Mg3Au2In in Pmc21, (110) surface, 7.9 Å film
functional: r²SCAN
remark: doubtful
average DOS within approximately ±0.2 eV of the Fermi level: 0.348 states/eV per atom

trigonal Pt7Au2 in P-31m, (0001) surface plane, 20.6 Å thick
functional: TM
average DOS within approximately ±0.2 eV of the Fermi level: 1.380 states/eV per atom

Zr3Ti2Zn in P4/mmm
functional: EV93
average DOS within approximately ±0.2 eV of the Fermi level: 1.383 states/eV per atom

tetragonal MoPt in P4/mmm, (101) surface plane, 11.3 Å thick
functional: HSE06
average DOS within approximately ±0.2 eV of the Fermi level: 0.720 states/eV per atom

tetragonal Zr4CuGa in P4/mcc, (101) surface plane, 4.1 Å thick
functional: HSE06
average DOS within approximately ±0.2 eV of the Fermi level: 0.807 states/eV per atom

tetragonal Ta4AlGe in I422
functional: HSE06
average DOS within approximately ±0.2 eV of the Fermi level: 0.433 states/eV per atom

tetragonal Sc5Ru4Au in P4/mmm, (101) surface plane, 9.4 Å thick
functional: SOGGA
average DOS within approximately ±0.2 eV of the Fermi level: 0.799 states/eV per atom

rhombohedral Ba2Pt6AlP in R-3m, (11-20) surface plane, 6.5 Å thick
functional: WC
average DOS within approximately ±0.2 eV of the Fermi level: 0.644 states/eV per atom

monoclinic Hf2ZrSe4Te2 in Cm, 2D sheet, 2 layers thick
functional: rev-vdW-DF2
average DOS within approximately ±0.2 eV of the Fermi level: 0.185 states/eV per atom

tetragonal Zr8Au in I4/mmm, (100) surface plane, 4.8 Å thick
functional: BEEF-vdW
average DOS within approximately ±0.2 eV of the Fermi level: 1.823 states/eV per atom

rhombohedral FeNi6 in R-3, (10-11) surface plane, 8.2 Å thick
functional: HLE17
average DOS within approximately ±0.2 eV of the Fermi level: 1.064 states/eV per atom
spin polarization near E_F: -75.39 %
maximum local spin moment: 3.094 Bohr magnetons

hexagonal HfTiGe in P-62m, (10-10) surface plane, 18.2 Å thick
functional: PBEsol
average DOS within approximately ±0.2 eV of the Fermi level: 0.787 states/eV per atom

TaAu5 in C2/m, (100) surface, 6.0 Å film
functional: r2SCAN+SOC
average DOS within approximately ±0.2 eV of the Fermi level: 0.477 states/eV per atom

tetragonal TiPd in P4/mmm, (110) surface plane, 21.7 Å thick
functional: HISS
average DOS within approximately ±0.2 eV of the Fermi level: 0.741 states/eV per atom

cubic RhSn2 in Fm-3m, (110) surface plane, 11.2 Å thick
functional: PBEsol
remark: doubtful
average DOS within approximately ±0.2 eV of the Fermi level: 0.504 states/eV per atom

tetragonal Rh3Si in I4/mcm, (101) surface plane, 4.3 Å thick
functional: MS1
average DOS within approximately ±0.2 eV of the Fermi level: 1.145 states/eV per atom

tetragonal Fe2CoNi4 in I4/mmm, (110) surface plane, 8.7 Å thick
functional: r2SCAN+rVV10
average DOS within approximately ±0.2 eV of the Fermi level: 0.872 states/eV per atom
spin polarization near E_F: -69.70 %
maximum local spin moment: 3.245 Bohr magnetons

Co2AgCu in R3m, (11-20) surface, 3.9 Å film
functional: HSE12s
remark: doubtful: the run may have ended in a false, metastable or unconverged electronic or spin state
average DOS within approximately ±0.2 eV of the Fermi level: 0.316 states/eV per atom
spin polarization near E_F: -15.83 %
maximum local spin moment: 2.483 Bohr magnetons

L21 ThAu2In, (110) surface plane, 12.5 Å thick
functional: rev-vdW-DF2
average DOS within approximately ±0.2 eV of the Fermi level: 0.599 states/eV per atom

monoclinic Mg2Pd3As2 in C2/m, (100) surface plane, 9.5 Å thick
functional: mTASK
remark: doubtful
average DOS within approximately ±0.2 eV of the Fermi level: 0.449 states/eV per atom

rhombohedral TiNbMo4Ru2 in R-3m
functional: HSE06
average DOS within approximately ±0.2 eV of the Fermi level: 0.774 states/eV per atom

cubic Ni6Zn2C in Fm-3m, (111) surface plane, 8.3 Å thick
functional: PBEsol
remark: doubtful
average DOS within approximately ±0.2 eV of the Fermi level: 0.697 states/eV per atom

Y5P4S, (100) film, about 9 Å thick ({310} on the underlying cubic axes)
functional: MS1
average DOS within approximately ±0.2 eV of the Fermi level: 0.220 states/eV per atom

orthorhombic Ta2NbAsP2 in Amm2, (010) surface plane, 19.9 Å thick
functional: r²SCAN
average DOS within approximately ±0.2 eV of the Fermi level: 0.255 states/eV per atom

Ba3Pd2Ga2 in Immm, (100) surface, 6.5 Å film
functional: r²SCAN
average DOS within approximately ±0.2 eV of the Fermi level: 0.733 states/eV per atom

hexagonal Y3RhIn2Al3 in P-62m
functional: r2SCAN+SOC
remark: doubtful
average DOS within approximately ±0.2 eV of the Fermi level: 0.359 states/eV per atom

rhombohedral Pd2Ni2Zn3 in R-3m, (10-11) surface plane, 10.5 Å thick
functional: r2SCAN+rVV10
average DOS within approximately ±0.2 eV of the Fermi level: 0.473 states/eV per atom

hexagonal Sr2PdGa3 in P-6m2, (11-20) surface plane, 8.7 Å thick
functional: PBEsol
average DOS within approximately ±0.2 eV of the Fermi level: 0.723 states/eV per atom

HfWO4, (100) surface slab, thickness ≈ 10 Å, indexed as {110} in the underlying tetragonal cell
functional: r²SCAN
average DOS within approximately ±0.2 eV of the Fermi level: 0.463 states/eV per atom

orthorhombic YWC2 in Pnma, (110) surface plane, 4.3 Å thick
functional: HSE06
average DOS within approximately ±0.2 eV of the Fermi level: 0.186 states/eV per atom

tetragonal Sc5PtAu4 in P4/mmm, (101) surface plane, 13.2 Å thick
functional: r2SCAN+SOC
average DOS within approximately ±0.2 eV of the Fermi level: 0.610 states/eV per atom

monoclinic Ag2Te2Se in C2/m, (100) surface plane, 10.4 Å thick
functional: PBEsol
average DOS within approximately ±0.2 eV of the Fermi level: 0.429 states/eV per atom